Simulation summary

Compound; Space group; Case; Method; Remark; Result
NbSnS₂Se₂; P3̄m1; +2.4% biaxial strain in the (0001) plane, other dimensions held; r²SCAN+D3(BJ); without LO-TO splitting; ω_max(Γ) 350 1/cm
GaAl2B2Sb5; R3m; -1% uniaxial strain along [0001]; DFT (r2SCAN); -; mean ε_trans 0.221 %